Within DFT-r2SCAN, potassium iron disulfide [C2, No. 5] is found to have a mass per unit volume of 2.66 g/cc and a crystal binding energy relative to isolated atoms of 3.77 eV per atom. Measurements on KFeS2 (C2/c) find a density of 2.563 g/cm³.
Within DFT-r2SCAN, Ga2Au3Sr [P6/mmm, No. 191] is found to have a mass per unit volume of 10.96 g/cc, a ΔE vs. competing phases of 85 meV atom⁻¹ and a density of states at the Fermi level of 0.41 per eV per atom.
Within r2SCAN+rVV10, rhombohedral aluminium carbide is found to have a mass per unit volume of 2.99 g/cc, a ΔE vs. competing phases of -225 meV atom⁻¹ and a crystal binding energy relative to isolated atoms of 5.67 eV per atom. When Al4C3 (R-3m) is measured, the density is 2.99 g/cm³ (theoretical density).
Within DFT-PBE, VNaO2 [R-3m, No. 166] is found to have a mass per unit volume of 4.21 g/cc, a ΔE vs. competing phases of 49 meV atom⁻¹, a crystal binding energy relative to isolated atoms of 5.24 eV per atom and a density of states at the Fermi level of 0.32 per eV per atom.
Within r2SCAN+rVV10, NiCuS6 [P2_12_12, No. 18] is found to have a mass per unit volume of 3.85 g/cc, a ΔE vs. competing phases of 59 meV atom⁻¹, a crystal binding energy relative to isolated atoms of 3.63 eV per atom and a density of states at the Fermi level of 0.52 per eV per atom.
Within DFT-PBEsol, RuNiSrB2 [P4/nmm, No. 129] is found to have a mass per unit volume of 5.92 g/cc and a density of states at the Fermi level of 0.66 per eV per atom.
ferric borate [P6_322, No. 182] was studied in DFT-r2SCAN, where its mass per unit volume equals 4.18 g/cc, its ΔE vs. competing phases equals 66 meV atom⁻¹ and its crystal binding energy relative to isolated atoms equals 5.92 eV per atom. Experiment gives FeBO3 (trigonal, R-3c) a density of 4.28 g/cm³ (298 K, X-ray density).
Within DFT-r2SCAN, ZnPdGd [P-62m, No. 189] is found to have a mass per unit volume of 9.18 g/cc, a ΔE vs. competing phases of 8 meV atom⁻¹, a crystal binding energy relative to isolated atoms of 3.91 eV per atom and a density of states at the Fermi level of 0.63 per eV per atom.